Simulation summary

| Crystal | Space group | System | Method | Remark | Result |
|---|---|---|---|---|---|
| indium aluminum antimonide (In$_{3}$AlSb$_{4}$) | Cm, #8 | Sn replacing Sb (site 7 of 8), on 1 of 16 sublattice sites | DFT (PBEsol) | - | calculated HOMO-LUMO gap 0.000 eV |
| Pb$_{3}$Sn$_{2}$S$_{4}$Se | I4mm, #107 | - | r2SCAN meta-GGA | - | calculated HOMO-LUMO gap 0.108 eV |
| Cd$_{7}$Se$_{2}$Te$_{5}$ | R3m, #160 | neutral H at an interstitial site, 42-atom simulation cell | DFT (PBEsol) | doubtful: the moment doesn't fit the electron count, so bands are partly filled on this k-mesh | calculated HOMO-LUMO gap 0.000 eV |
| yttrium scandium nitride (YSc$_{7}$N$_{8}$) | Pmmm, #47 | Ti replacing Sc (site 3 of 4), on 1 of 14 sublattice sites | DFT (PBEsol) | - | calculated HOMO-LUMO gap 0.000 eV |
| Ge$_{8}$SSe$_{6}$Te | P1, #1 | neutral missing Se atom (site 1 of 6), 32-atom simulation cell | vdW-DF3-opt1 | - | calculated HOMO-LUMO gap 0.000 eV |
| Ga3PSb2 | R3 | neutral Ga-on-Sb antisite (site 2 of 2), 24-atom cell | r2SCAN+D3(BJ)-ATM | - | calculated HOMO-LUMO gap 0.000 eV |
| AlB$_{3}$P$_{4}$ | R3m, #160 | Sb replacing P (site 3 of 4), on 1 of 16 sublattice sites | r2SCAN meta-GGA | - | calculated HOMO-LUMO gap 0.000 eV |
| In$_{6}$AlAs$_{4}$Sb$_{3}$ | Cm, #8 | Mg replacing In (site 3 of 6), on 1 of 18 sublattice sites | HSE06 hybrid DFT | - | calculated HOMO-LUMO gap 0.000 eV |
| tungsten molybdenum sulfide (WMoS$_{4}$) | R3m, #160 | Al replacing Mo (site 2 of 2), 16.7% Al doping | HSE06+D3(BJ) | - | calculated HOMO-LUMO gap 0.000 eV |
| In$_{3}$AlP$_{2}$Sb$_{2}$ | P1, #1 | Si replacing Al (next to 3 P and 1 Sb), on 1 of 4 sublattice sites | DFT (PBEsol) | - | calculated HOMO-LUMO gap 0.000 eV |
| Mg$_{5}$SbZn$_{3}$S$_{9}$ | P1, #1 | middle impurity pair | DFT (PBEsol) | - | calculated HOMO-LUMO gap 0.594 eV |
| zirconium molybdenum oxide (ZrMo$_{2}$O$_{8}$) | P-3m1, #164 | Cu replacing Mo, 25% Cu doping | RS-DDH | - | calculated HOMO-LUMO gap 1.921 eV; net μ$_{spin}$ per cell 2.995 μB; highest spin moment of any atom 0.873 μB |